{"compound": "gaseous Al(EtCp)(CH3)2", "system": "10 Pa in 100 Pa of N2", "method": "unimolecular rate theory on CCSD(T)//PBE0-D3(BJ)", "remark": "the same calculation in ωB97M-V missed its lab check on main-group rates", "log k upper limit (base 10, k in s⁻¹) for total one-step unimolecular decomposition at 100 °C": -10.8, "log k upper limit (base 10, k in s⁻¹) for total one-step unimolecular decomposition at 200 °C": -5.7, "log k upper limit (base 10, k in s⁻¹) for total one-step unimolecular decomposition at 300 °C": -2.3, "log k upper limit (base 10, k in s⁻¹) for total one-step unimolecular decomposition at 400 °C": 0.1, "temperature at which the upper bound on the total single-step unimolecular decomposition rate constant reaches 0.01 s⁻¹ [°C]": 310}
{"compound": "gaseous CH3CH(CH3)CH(CH3)CH3", "system": "10 Pa diluted in 100 Pa N2", "method": "unimolecular rate theory on r²SCAN-D4//PBE0-D3(BJ)", "remark": "the same calculation in ωB97M-V missed its lab check on main-group rates; faster routes may be missing", "log k upper limit (base 10, k in s⁻¹) for total one-step unimolecular decomposition at 100 °C": -21.2, "log k upper limit (base 10, k in s⁻¹) for total one-step unimolecular decomposition at 200 °C": -12.3, "log k upper limit (base 10, k in s⁻¹) for total one-step unimolecular decomposition at 300 °C": -6.5, "log k upper limit (base 10, k in s⁻¹) for total one-step unimolecular decomposition at 400 °C": -2.5, "temperature at which the upper bound on the total single-step unimolecular decomposition rate constant reaches 0.01 s⁻¹ [°C]": 415}
{"compound": "gaseous SiH3N(C(CH3)(NCH(CH3)2))(CH(CH3)2)", "system": "10 Pa diluted in 100 Pa N2", "method": "unimolecular rate theory on PBE0-D3(BJ)", "remark": "the same calculation in ωB97M-V missed its lab check on main-group rates; faster routes may be missing", "log k upper limit (base 10, k in s⁻¹) for total one-step unimolecular decomposition at 100 °C": -17.0, "log k upper limit (base 10, k in s⁻¹) for total one-step unimolecular decomposition at 200 °C": -10.5, "log k upper limit (base 10, k in s⁻¹) for total one-step unimolecular decomposition at 300 °C": -5.9, "log k upper limit (base 10, k in s⁻¹) for total one-step unimolecular decomposition at 400 °C": -2.4, "temperature at which the upper bound on the total single-step unimolecular decomposition rate constant reaches 0.01 s⁻¹ [°C]": 410}
{"compound": "gaseous ZrBr4", "system": "10 Pa in 100 Pa of N2", "method": "unimolecular rate theory on ωB97M-V//PBE0-D3(BJ)", "remark": "this method missed its lab check on main-group rates", "log k upper limit (base 10, k in s⁻¹) for total one-step unimolecular decomposition at 100 °C": -37.4, "log k upper limit (base 10, k in s⁻¹) for total one-step unimolecular decomposition at 200 °C": -26.1, "log k upper limit (base 10, k in s⁻¹) for total one-step unimolecular decomposition at 300 °C": -18.9, "log k upper limit (base 10, k in s⁻¹) for total one-step unimolecular decomposition at 400 °C": -14.0}
{"compound": "gaseous AlH2Cp", "system": "10 Pa in 100 Pa of N2", "method": "unimolecular rate theory on r²SCAN-D4//PBE0-D3(BJ)", "remark": "the same calculation in ωB97M-V missed its lab check on main-group rates", "log k upper limit (base 10, k in s⁻¹) for total one-step unimolecular decomposition at 100 °C": -15.3, "log k upper limit (base 10, k in s⁻¹) for total one-step unimolecular decomposition at 200 °C": -9.3, "log k upper limit (base 10, k in s⁻¹) for total one-step unimolecular decomposition at 300 °C": -5.4, "log k upper limit (base 10, k in s⁻¹) for total one-step unimolecular decomposition at 400 °C": -2.7, "temperature at which the upper bound on the total single-step unimolecular decomposition rate constant reaches 0.01 s⁻¹ [°C]": 430}
{"compound": "gaseous PtF3", "system": "10 Pa diluted in 100 Pa N2", "method": "unimolecular rate theory on ωB97M(2)//PBE0-D3(BJ)", "remark": "the same calculation in ωB97M-V missed its lab check on main-group rates; spin-orbit coupling is treated only roughly", "log k upper limit (base 10, k in s⁻¹) for total one-step unimolecular decomposition at 100 °C": -18.3, "log k upper limit (base 10, k in s⁻¹) for total one-step unimolecular decomposition at 200 °C": -12.1, "log k upper limit (base 10, k in s⁻¹) for total one-step unimolecular decomposition at 300 °C": -8.0, "log k upper limit (base 10, k in s⁻¹) for total one-step unimolecular decomposition at 400 °C": -5.3, "temperature at which the upper bound on the total single-step unimolecular decomposition rate constant reaches 0.01 s⁻¹ [°C]": 580}
{"compound": "gaseous cyclo[CH(CH2CH3)CH2CH2CH2CH2]", "system": "10 Pa diluted in 100 Pa N2", "method": "unimolecular rate theory on r²SCAN-D4//PBE0-D3(BJ)", "remark": "the same calculation in ωB97M-V missed its lab check on main-group rates; faster routes may be missing", "log k upper limit (base 10, k in s⁻¹) for total one-step unimolecular decomposition at 100 °C": -23.2, "log k upper limit (base 10, k in s⁻¹) for total one-step unimolecular decomposition at 200 °C": -14.0, "log k upper limit (base 10, k in s⁻¹) for total one-step unimolecular decomposition at 300 °C": -8.0, "log k upper limit (base 10, k in s⁻¹) for total one-step unimolecular decomposition at 400 °C": -3.8, "temperature at which the upper bound on the total single-step unimolecular decomposition rate constant reaches 0.01 s⁻¹ [°C]": 455}
{"compound": "gaseous CH3CHO", "system": "10 Pa diluted in 100 Pa N2", "method": "unimolecular rate theory on r²SCAN-D4//PBE0-D3(BJ)", "remark": "the same calculation in ωB97M-V missed its lab check on main-group rates; faster routes may be missing", "log k upper limit (base 10, k in s⁻¹) for total one-step unimolecular decomposition at 100 °C": -29.6, "log k upper limit (base 10, k in s⁻¹) for total one-step unimolecular decomposition at 200 °C": -20.2, "log k upper limit (base 10, k in s⁻¹) for total one-step unimolecular decomposition at 300 °C": -14.1, "log k upper limit (base 10, k in s⁻¹) for total one-step unimolecular decomposition at 400 °C": -9.9, "temperature at which the upper bound on the total single-step unimolecular decomposition rate constant reaches 0.01 s⁻¹ [°C]": 745}
{"compound": "gaseous CH3CCN(CH3)CH3", "system": "10 Pa in 100 Pa of N2", "method": "unimolecular rate theory on CCSD(T)//PBE0-D3(BJ)", "remark": "the same calculation in ωB97M-V missed its lab check on main-group rates; faster routes may be missing", "log k upper limit (base 10, k in s⁻¹) for total one-step unimolecular decomposition at 100 °C": -19.3, "log k upper limit (base 10, k in s⁻¹) for total one-step unimolecular decomposition at 200 °C": -11.1, "log k upper limit (base 10, k in s⁻¹) for total one-step unimolecular decomposition at 300 °C": -5.9, "log k upper limit (base 10, k in s⁻¹) for total one-step unimolecular decomposition at 400 °C": -2.2, "temperature at which the upper bound on the total single-step unimolecular decomposition rate constant reaches 0.01 s⁻¹ [°C]": 405}
{"compound": "gaseous Cu(hfac)(cod)", "system": "10 Pa in 100 Pa of N2, cod: 1,5-cyclooctadiene, hfac: hexafluoroacetylacetonate", "method": "unimolecular rate theory on r²SCAN-D4//PBE0-D3(BJ)", "remark": "the same calculation in ωB97M-V missed its lab check on main-group rates; faster routes may be missing", "log k upper limit (base 10, k in s⁻¹) for total one-step unimolecular decomposition at 100 °C": -11.0, "log k upper limit (base 10, k in s⁻¹) for total one-step unimolecular decomposition at 200 °C": -4.5, "log k upper limit (base 10, k in s⁻¹) for total one-step unimolecular decomposition at 300 °C": -0.3, "log k upper limit (base 10, k in s⁻¹) for total one-step unimolecular decomposition at 400 °C": 2.7, "temperature at which the upper bound on the total single-step unimolecular decomposition rate constant reaches 0.01 s⁻¹ [°C]": 255}
{"compound": "gaseous Al(acac)I2", "system": "10 Pa in 100 Pa of N2, acac: acetylacetonate", "method": "unimolecular rate theory on r²SCAN-D4//PBE0-D3(BJ)", "remark": "the same calculation in ωB97M-V missed its lab check on main-group rates; faster routes may be missing", "log k upper limit (base 10, k in s⁻¹) for total one-step unimolecular decomposition at 100 °C": -27.7, "log k upper limit (base 10, k in s⁻¹) for total one-step unimolecular decomposition at 200 °C": -17.3, "log k upper limit (base 10, k in s⁻¹) for total one-step unimolecular decomposition at 300 °C": -10.8, "log k upper limit (base 10, k in s⁻¹) for total one-step unimolecular decomposition at 400 °C": -7.1, "temperature at which the upper bound on the total single-step unimolecular decomposition rate constant reaches 0.01 s⁻¹ [°C]": 605}
{"compound": "gaseous CH2CHC(O)CHCHCCH", "system": "10 Pa diluted in 100 Pa N2", "method": "unimolecular rate theory on r²SCAN-D4//PBE0-D3(BJ)", "remark": "the same calculation in ωB97M-V missed its lab check on main-group rates; faster routes may be missing", "log k upper limit (base 10, k in s⁻¹) for total one-step unimolecular decomposition at 100 °C": -25.7, "log k upper limit (base 10, k in s⁻¹) for total one-step unimolecular decomposition at 200 °C": -16.0, "log k upper limit (base 10, k in s⁻¹) for total one-step unimolecular decomposition at 300 °C": -9.6, "log k upper limit (base 10, k in s⁻¹) for total one-step unimolecular decomposition at 400 °C": -5.2, "temperature at which the upper bound on the total single-step unimolecular decomposition rate constant reaches 0.01 s⁻¹ [°C]": 495}
{"compound": "gaseous CH3CH(CH3)NC(CH3)NC(CH3)CH3", "system": "10 Pa diluted in 100 Pa N2", "method": "unimolecular rate theory on PBE0-D3(BJ)", "remark": "the same calculation in ωB97M-V missed its lab check on main-group rates; faster routes may be missing", "log k upper limit (base 10, k in s⁻¹) for total one-step unimolecular decomposition at 100 °C": -21.6, "log k upper limit (base 10, k in s⁻¹) for total one-step unimolecular decomposition at 200 °C": -12.7, "log k upper limit (base 10, k in s⁻¹) for total one-step unimolecular decomposition at 300 °C": -6.9, "log k upper limit (base 10, k in s⁻¹) for total one-step unimolecular decomposition at 400 °C": -2.8, "temperature at which the upper bound on the total single-step unimolecular decomposition rate constant reaches 0.01 s⁻¹ [°C]": 425}
{"compound": "gaseous MoF3", "system": "10 Pa diluted in 100 Pa N2", "method": "unimolecular rate theory on PBE0-D3(BJ)", "remark": "the same calculation in ωB97M-V missed its lab check on main-group rates", "log k upper limit (base 10, k in s⁻¹) for total one-step unimolecular decomposition at 100 °C": -57.7, "log k upper limit (base 10, k in s⁻¹) for total one-step unimolecular decomposition at 200 °C": -42.7, "log k upper limit (base 10, k in s⁻¹) for total one-step unimolecular decomposition at 300 °C": -33.0, "log k upper limit (base 10, k in s⁻¹) for total one-step unimolecular decomposition at 400 °C": -26.3}
{"compound": "gaseous P(CH3)3", "system": "10 Pa diluted in 100 Pa N2", "method": "unimolecular rate theory on ωB97M(2)//PBE0-D3(BJ)", "remark": "the same calculation in ωB97M-V missed its lab check on main-group rates", "log k upper limit (base 10, k in s⁻¹) for total one-step unimolecular decomposition at 100 °C": -25.0, "log k upper limit (base 10, k in s⁻¹) for total one-step unimolecular decomposition at 200 °C": -15.7, "log k upper limit (base 10, k in s⁻¹) for total one-step unimolecular decomposition at 300 °C": -9.7, "log k upper limit (base 10, k in s⁻¹) for total one-step unimolecular decomposition at 400 °C": -5.5, "temperature at which the upper bound on the total single-step unimolecular decomposition rate constant reaches 0.01 s⁻¹ [°C]": 515}
{"compound": "gaseous CH3NCO", "system": "10 Pa diluted in 100 Pa N2", "method": "unimolecular rate theory on CCSD(T)//PBE0-D3(BJ)", "remark": "the same calculation in ωB97M-V missed its lab check on main-group rates; faster routes may be missing; the fastest channel needs a change of spin, so may be far slower", "log k upper limit (base 10, k in s⁻¹) for total one-step unimolecular decomposition at 100 °C": -25.6, "log k upper limit (base 10, k in s⁻¹) for total one-step unimolecular decomposition at 200 °C": -17.1, "log k upper limit (base 10, k in s⁻¹) for total one-step unimolecular decomposition at 300 °C": -11.6, "log k upper limit (base 10, k in s⁻¹) for total one-step unimolecular decomposition at 400 °C": -7.8, "temperature at which the upper bound on the total single-step unimolecular decomposition rate constant reaches 0.01 s⁻¹ [°C]": 655}